Computed values

formula; system; functional; electronic energy of the quintet relative to the triplet [eV]
gaseous MnCp(CO)(SMe2); name: carbonyl(cyclopentadienyl)(dimethyl sulfide)manganese; r2SCAN-D4//ωB97X-D3(BJ); 0.70
gaseous MoCl3(NCMe)⁻; triplet, rearranged, anion of: (acetonitrile)trichloromolybdenum; r2SCAN-D4//ωB97X-D3(BJ); 0.40